When the neutral point defect V_Al in Ti₃Cu₂Al (space group P4/mmm) (24-atom supercell, referenced to the pure elements) is calculated with AM05 (remark: doubtful: it includes the strain energy of another functional's geometry), the formation energy is 3.51 eV.

When the neutral point defect V_Y (next to 6 S) in Y₃SeS₂ (space group P3̄m1) (24-atom supercell, referenced to the pure elements) is calculated with SevenNet-l3i5 (machine-learned potential), the formation energy is 1.53 eV.

We ran HSE06 hybrid DFT on the neutral point defect Oᵢ in PtNi₅Al₆ (space group Pmmm) (24-atom supercell, referenced to the pure elements) (remark: doubtful: it includes the strain energy of another functional's geometry) and found that its formation energy is -1.14 eV.

We ran vdW-DF2 on the neutral point defect Bᵢ in Ba₂MoO₄ (space group I4/mmm) (35-atom supercell, referenced to the pure elements) (remark: doubtful: it includes the strain energy of another functional's geometry) and found that its formation energy is 7.25 eV.

We ran r2SCAN meta-GGA on the neutral point defect Mn_Ni (next to 8 Fe and 4 Ni) in MnFe₃Ni₄ (space group P2/m) (32-atom supercell, referenced to the pure elements) and found that its formation energy is 0.73 eV.

We ran HSE06+D3(BJ) on the neutral point defect Sᵢ in W₂VReS₈ (space group Pmm2) (24-atom supercell, referenced to the pure elements) (remark: doubtful: it includes the strain energy of another functional's geometry) and found that its formation energy is 1.94 eV.

We ran DFT (PBEsol) on a neutral Mo-on-Ta antisite (site 1 of 2) in Ta3Mo5 (space group Cmmm) (32-atom cell, Mo-rich) and found that its formation energy is -0.09 eV.

When a neutral Si vacancy (next to 1 C) in Si7C4Ge3 (space group R3) (42-atom cell, from the pure elements) is calculated with AM05 (remark: doubtful: it includes the strain energy of another functional's geometry), the formation energy is 1.97 eV.